Computed values

- B₃F₄H₈Rb₃ (Imm2): hybrid DFT (HSE06) theoretical smallest direct gap 7.50 eV
- Br₄SSnTl₄ (Pm): r²SCAN+rVV10 calculated density 6.79 g/cc, cohesive energy 2.99 eV atom⁻¹
- BeRe₂Si₃ (P3₁12): DFT (r2SCAN) calculated density 10.53 g/cc, cohesive energy 5.88 eV atom⁻¹
- BiCu₃S₃ (R-3): DFT (r2SCAN) r2SCAN-calculated ε_inf 16.34